DFT results

Within r2SCAN+rVV10, TaSi2(10-10)/CuGaSe2(110) is found to have a shortest distance across of 2.25 Å and an interface dipole of -0.894 eV.

Within r2SCAN+rVV10, Sn(100)/NbRh3(100) is found to have a work of separation of 3.71 J/m², a shortest distance across of 2.59 Å and a contact potential of -0.577 eV.

Ge2As2Te5(0001)/cubic C(110) was studied in r2SCAN+rVV10, where its shortest distance across equals 2.13 Å.

a RbNdO2(10-14)/Bi2Se3O10(100) junction was studied in r2SCAN+rVV10 with HSE06 band edges (remark: 4f levels left out), where its valence offset (film less substrate) equals 0.713 eV and its conduction offset (film less substrate) equals 0.810 eV.

a KNdTe2(0001)/GaAs(111)B junction, coincidence cell 2 was studied in r2SCAN+rVV10 with HSE06 band edges (remark: 4f levels left out), where its valence offset (film less substrate) equals -0.425 eV and its conduction offset (film less substrate) equals -0.142 eV.

In0.0625Al0.9375As0.5Sb0.5/GaAs1−xSbx (x = 0.625), pseudomorphic on InP(001) was studied in HSE06+SOC, where its electron barrier from the first layer into the second equals -0.357 eV, its hole barrier from the first layer into the second equals -0.551 eV, its theoretical first layer's gap equals 1.56 eV and its theoretical second layer's gap equals 0.648 eV.

rhombohedral Ga2O3(01-12)/hexagonal MoS2(0001), coincidence cell 2 was studied in r2SCAN+rVV10, where its work of separation equals 0.474 J/m², its shortest distance across equals 2.91 Å and its interface dipole equals 0.366 eV.

Within r2SCAN+rVV10, monolayer SnS2 on Pb(111) is found to have a unrelaxed work of separation of 0.508 J/m², a spacing of 2.99 Å, a work function of the contact of 3.89 eV and a change of vacuum level on adding the sheet of 1.21 eV.

Within r2SCAN+rVV10, Al(110)/LaAsTe(001) (remark: this method failed a lab check: work of separation) is found to have a work of separation of 1.02 J/m².

Ho2O3(100)/TaON(100) was studied in r2SCAN+rVV10, where its work of separation equals 1.68 J/m², its shortest distance across equals 1.80 Å and its interface dipole equals -0.517 eV.

the Pd(111)/Ga2O3(010) (β-gallia type) interface was studied in r2SCAN+rVV10 with HSE06 band edges, where its electron barrier equals 1.62 eV. Experimentally, Pd on Ga2O3 (β) has a Schottky barrier for electrons of 1.27 eV (single crystal, (010) face, 300 K, internal photoemission).

Within r2SCAN+rVV10, Fm-3m VN(100) on Fm-3m LaTe(100) is found to have a work of separation of 1.38 J/m², a shortest distance across of 2.57 Å and a contact potential of 0.964 eV.

Within r2SCAN+rVV10, MgSiN2(010)/rhombohedral Al2O3(01-12) is found to have a work of separation of 3.48 J/m², a shortest distance across of 1.73 Å and an interface dipole of -0.397 eV.

ZnO/Mg0.25Cd0.0625Zn0.6875O, pseudomorphic on ZnO(10−10) was studied in HSE06+SOC (remark: this method failed a lab check: barrier for holes), where its hole barrier from the first layer into the second equals 0.230 eV.

a Cu2ZnGeSe4(101)/rhombohedral MoS2(0001) junction was studied in r2SCAN+rVV10 with HSE06 band edges, where its valence offset (film less substrate) equals -0.0713 eV and its conduction offset (film less substrate) equals -0.687 eV.

Within r²SCAN, Au3Co on amorphous HfO2 (remark: a learned potential made the glass; this method failed a lab check: effective work function on HfO₂) is found to have an effective work function of 4.86 eV.

a KLuS2(10-14)/CuAlSe2(110) junction was studied in r2SCAN+rVV10 with HSE06 band edges, where its valence offset (film less substrate) equals -0.590 eV and its conduction offset (film less substrate) equals 0.383 eV.

Fm-3m CaTe(100) on Pmn21 Cu2HgSiS4(110) was studied in r2SCAN+rVV10, where its work of separation equals 0.402 J/m², its shortest distance across equals 2.69 Å and its interface dipole equals -0.826 eV.

SrAgP(0001)/hexagonal BN(0001) was studied in r2SCAN+rVV10, where its work of separation equals 0.374 J/m², its shortest distance across equals 3.09 Å and its interface dipole equals 0.417 eV.

CaNb2O6(100)/TiO2(112) (I4_1/amd), coincidence cell 2 was studied in r2SCAN+rVV10, where its work of separation equals 0.451 J/m², its shortest distance across equals 2.50 Å and its interface dipole equals -1.72 eV.

Within r²SCAN, a (110)-oriented surface of Ti8W7 (#136) is found to have a surface energy of 2.6 J/m2.

Within r2SCAN+rVV10, Au(100)/Li3NbO4(100) is found to have a shortest distance across of 2.62 Å and an interface dipole of 1.35 eV.

Within r2SCAN+rVV10 with HSE06 band edges, a cubic CdS(110)/Bi4Ge3O12(110) junction is found to have a valence offset (film less substrate) of 1.05 eV and a conduction offset (film less substrate) of -1.42 eV.

Ca(100)/Ag2ZnSnS4(001) was studied in r2SCAN+rVV10 (remark: this method failed a lab check: work of separation), where its work of separation equals 4.02 J/m².

the Pb(111)/Ca-terminated orthorhombic perovskite-structured CaZrO3(010) interface was studied in r2SCAN+rVV10, where its spacing equals 2.87 Å.

In0.375Ga0.625As/In0.375Al0.625As on InP(001) was studied in HSE06+SOC, where its electron barrier from the first layer into the second equals 0.675 eV, its hole barrier from the first layer into the second equals 0.335 eV, its theoretical first layer's gap equals 0.602 eV and its theoretical second layer's gap equals 1.61 eV.

FeGa4 (Im-3m) was studied in r²SCAN, where its largest atomic moment equals 1.91 μB, its magnetisation equals 0.254 T, its size of the spin polarisation at Fermi level equals 66 % and its lead of parallel spins over the best other order equals 216 meV per magnetic atom.

Nb2Se3(10-1)/HfO2(001) (Pbca) was studied in r2SCAN+rVV10 (remark: this method failed a lab check: work of separation), where its work of separation equals 0.365 J/m².

Al(100)/Ba5Sb4(100) was studied in r2SCAN+rVV10 (remark: this method failed a lab check: work of separation), where its work of separation equals 1.17 J/m².

CaCl2(110)/InP(110) was studied in r2SCAN+rVV10, where its work of separation equals 0.423 J/m², its shortest distance across equals 2.63 Å and its interface dipole equals 0.377 eV.

InGaO3(11-20)/BaSnO3(100) was studied in r2SCAN+rVV10, where its work of separation equals 1.86 J/m², its shortest distance across equals 1.93 Å and its interface dipole equals 0.114 eV.

ScAs(100)/Cs2PtC2(10-10) was studied in r2SCAN+rVV10 (remark: this method failed a lab check: work of separation), where its work of separation equals 0.378 J/m².